Task: estimate the PBEsol result for Li3AgCl4 [R3m].
Answer: calculated Eg 2.6 eV